DFT results

At the DFT-r2SCAN level, Al4Ni3Ag [P-4m2] (+1.6% uniaxial strain along [001]) shows a mean transverse strain of -0.421 %.
According to DFT-r2SCAN, ZnIr2YLa [Pmmn] (at 3 GPa) has a longest distance from Ir to its first shell of neighbours of 3.069 Å and a change in volume of -2.395 %.
According to PET-MAD-S 1.6 (machine-learned potential), tetragonal Pt$_{5}$SbSc [P4/mmm] has a shear modulus (Hill average) of 59.42 GPa, a Young's modulus (Hill average) of 157.7 GPa, an elastic constant C11 of 229.2 GPa, an elastic constant C12 of 120.2 GPa, an elastic constant C13 of 113.0 GPa and an elastic constant C33 of 219.5 GPa.
According to HSE12s, tetragonal BiCoRh$_{2}$ [I4/mmm] (up-up-down spin configuration) (remark: doubtful) has an energy relative to the parallel start of 41.69 meV per Co atom.